According to DFT-PBE, calcium metatantalate(100) surface (P4_2/mnm) (4.9 Å thick film) has an ionization potential of 7.73 eV.
According to DFT-PBEsol, a neutral Ta vacancy in TaNbP2 (Imm2) (36-atom cell) has a theoretical energy gap between occupied and unoccupied states of 0.000 eV.
At the DFT-r2SCAN level, a neutral chromium-on-cobalt antisite in spinel cobalt chromite (28-site supercell, all Δμ = 0 relative to the elemental phases) (remark: doubtful: it includes the strain energy of another functional's geometry) shows a ΔEf of -3.70 eV.
According to PBE0@PBE, BaSrO2(110) surface (P4/mmm) (10.7 Å thick film) has an ionization potential of 4.62 eV.
At the HSE06@PBE level, HgZnS2(11-20) surface (R3m) (4.0 Å thick film) shows a theoretical band-gap energy of 2.87 eV.
According to PBE0@PBE, the (110) surface of 3C-SiC (F-43m) (4.6 Å film, hydrogen-capped) has a CBM depth below vacuum of 1.87 eV.
According to DFT-PBEsol, Mn2Fe2Co(100) surface (C2/m) (11.5 Å thick film) has an electron work function of 4.16 eV.
At the SevenNet-0 (machine-learned potential) level, HfV3Si4Ge4 (C222) shows a volume per atom of 14.6 Å3/atom.
At the r2SCAN+D3(BJ) level, a sheet of Ga4Se3S (Cm) (1 layer) shows an average nearest-neighbor distance of 2.407 Å, a thickness t measured between outermost atomic centres of 4.791 Å, a lattice parameter along the a axis of 3.711 Å and a b of 6.422 Å.
At the DFT-PBE level, rock salt zinc oxide(001) surface (6.4 Å thick film) shows a CBM depth below vacuum of 4.58 eV. Experiment gives ZnO (P63mc) an electron affinity of 4.3 eV (quoted as conduction band energy).
At the DFT-r2SCAN level, the (10-10) surface of Sc2InN3 (P-3m1) (5.6 Å film) shows an E_surf of 2.95 J m-2.
According to revPBE+D3, beta-silicon nitride(0001) surface (7.3 Å thick film) has an ionization potential of 5.65 eV.
At the DFT-PBE level, a neutral titanium monovacancy (11-fold site) in Ti6BSi2 (P-62m) (27-site supercell, all Δμ = 0 relative to the elemental phases) shows a ΔEf of 3.64 eV.
At the DFT-PBE level, the (110) surface of TiGeSi (F222) (4.2 Å film) shows an electron work function of 3.54 eV.
At the PET-OMat-S (machine-learned potential) level, WMoC (R3m) shows a bulk modulus K of 282 GPa.
At the DFT-PBE level, HfTiH4(11-20) surface (R-3m) (9.9 Å thick film) shows an electron work function of 3.08 eV.
At the DFT-PBE level, MgZnO2 (Cm) shows a formation energy from the elements of -2.06 eV atom⁻¹.
At the DFT-PBE level, a tungsten dopant on a molybdenum site (next to 5 Ge and 4 Si) in MoGeSi (Pmn2_1) (25% W substitution) shows a density of electronic states g(E) within roughly 0.4 eV on either side of the Fermi level of 0.121 states/eV per atom.
According to SevenNet-l3i5 (machine-learned potential), a neutral antimony-on-phosphorus antisite in In4P3Sb (P-43m) (32-site supercell, all Δμ = 0 relative to the elemental phases) has a ΔEf of 0.25 eV.
At the DFT-r2SCAN level, Ti3CN2(10-10) surface (P-3m1) (10.5 Å thick film) (remark: doubtful: it includes the strain energy of another functional's geometry) shows an E_surf of 3.18 J m-2.
At the GW (G0W0 from PBE) level, Li2ICl (P4/mmm) shows a theoretical band-gap energy of 6.59 eV.
At the DFT-PBEsol level, a neutral Ge vacancy (site 1 of 2) in Ge5SiN8 (I-4) (28-atom cell) shows a total spin magnetic moment of the cell of 4 μB and a largest atomic spin magnetic moment of 0.258 μB.
According to r2SCAN+D3(BJ), TiSn2S3Se3 (R3) has a lattice parameter along the a axis of 6.399 Å, a length of lattice vector c of 18.04 Å, a theoretical density of 4.815 g/cc, an average nearest-neighbor distance of 2.527 Å and a mean layer spacing of 6.014 Å.
At the DFT-PBEsol level, an arsenic dopant on a selenium site in zinc blende beryllium selenide (substituted fraction x = 1/27) shows a lattice parameter along the a axis of 5.141 Å, an avg. dopant–NN distance (4 neighbors) of 2.212 Å and a relative variation of the volume per atom of -0.032 %.
According to HSEsol, an iron dopant on a chromium site in a sheet of chromium silicon telluride (substituted fraction x = 1/6) has a CBM depth below vacuum of 4.58 eV.
At the PET-OMat-S+D3(BJ) (machine-learned potential) level, InGaSSe (P3m1) shows a volume per atom of 25.2 Å3/atom.
At the PBE+D3(BJ) level, a sheet of HfVS4 (C2/m) (2 layers) shows a density of electronic states g(E) within roughly 0.2 eV on either side of the Fermi level of 0.441 states/eV per atom, a spin polarisation near the Fermi level of 89.27 % and a largest atomic spin magnetic moment of 0.931 μB.
According to PET-OMAD-S (machine-learned potential), Al4AsSb3 (Amm2) has a formation energy from the elements of -0.17 eV atom⁻¹.
At the PBE+D3(BJ) level, a sheet of silver nitrite (Imm2) (number of layers: 3) shows a CBM depth below vacuum of 5.69 eV.
At the MACE-MPA-0 (machine-learned potential) level, Hf5AlN8 (I-4m2) (far pair) shows a pair association energy (negative favors association) of 0.657 eV.
At the PBE+D3(BJ) level, orthorhombic Cu2GeSe3 (Imm2) (remark: doubtful: it includes the strain energy of another functional's geometry) shows a formation energy from the elements of -0.19 eV atom⁻¹. Experimentally, it has a formation enthalpy of -173.9 kJ/mol (298 K, EMF).
According to HSE06@PBE, Al4PSbAs2 (I-4) has a theoretical band-gap energy of 1.69 eV.